Formula, System, Functional, Remark, Fermi contact hyperfine constant of ⁷⁵As [MHz], Axial hyperfine interaction parameter b for ⁷⁵As (where A∥ = a + 2b) [MHz]
ZB gallium monoarsenide, "missing gallium atom, charge -1, spin 1, about C3v symmetry, nucleus: As with 3 Ga at 2.43 Å, 3.63 Å from the atom with the most spin", PBEsol on HSE06 geometries, "probably depends on the cell's size; rough, as it's sensitive to the k-mesh; the isotropic part lacks core polarization; in a test radical the isotropic part was over 25% off the all-electron value", -3.88, -2.00